First-principles data

[r²SCAN] NiPSe (space group P21/c): computed energy gap = 0.0 eV
[r²SCAN] Ta2W3Mo2 intermetallic (space group No. 166): reflectance at 450 nm = 53 %, reflectance at 550 nm = 56 %, reflectance at 633 nm = 59 %, reflectance at 650 nm = 60 %
[r²SCAN] VFe6Sn (space group P4/mmm): occupation n_5p per Sn atom = 3.4, centre of gravity of the occupied Sn 5p states with respect to the Fermi energy = -4.36 eV
[r²SCAN] Ni2CuGa (space group Fm-3m): reflectance at 450 nm = 46 %, reflectance at 550 nm = 53 %, reflectance at 633 nm = 57 %, reflectance at 650 nm = 57 %
[r²SCAN+rVV10] Ca(SH)I (space group No. 186): H quadrupolar coupling magnitude = 0.152 MHz, highest pure quadrupole resonance frequency of hydrogen = 0.114 MHz, Vzz(S) = 15.9 ×10²¹ V/m², sulfur electric field gradient (EFG) asymmetry parameter = 0.00, S quadrupolar coupling magnitude = 26.6 MHz, highest pure quadrupole resonance frequency of sulfur = 13.3 MHz
[r²SCAN] Sr2Rh4Bi3 intermetallic (space group No. 64): lightness (L*) = 75, a* (CIELAB colour) = 2, b* (CIELAB color) = 7, colour coordinate C* (CIELAB) = 8
[r²SCAN+rVV10] lead osmium fluoride (PbOsF7) (space group No. 2): occupation n_2p per F atom = 5.5, band center ε_2p − E_VBM of occupied F states = -3.85 eV
[r²SCAN] Pt2AuIn intermetallic (space group No. 139): D(EF) = 0.27 per eV per atom
[r²SCAN] CaLaPd2Cu2 intermetallic (space group No. 164): occupation n_3d per Cu atom = 9.8, centre of gravity of the occupied Cu 3d states with respect to the Fermi energy = -2.74 eV
[r²SCAN+U shifted to the HSE06 gap] CaCo3(P2O7)2 (space group P21/c): RI at 589 nm (along b) = 1.71, 589 nm refractive index along an indicatrix axis inclined at 35° to a = 1.71, refractive index at 13° from [001] at a wavelength of 589 nm = 1.73
[r²SCAN] LaPtP (space group P-6m2): interband ε2 at 0.5 eV = 18, interband ε2 at 0.75 eV = 12, interband ε2 at 1 eV = 5.6, interband ε2 at 1.25 eV = 7.1, interband ε2 at 1.5 eV = 20, interband ε2 at 2 eV = 13
[r²SCAN+rVV10] La7PCl12 (space group No. 148): Vzz(P) = 0.54 ×10²¹ V/m², phosphorus electric field gradient (EFG) asymmetry parameter = 0.00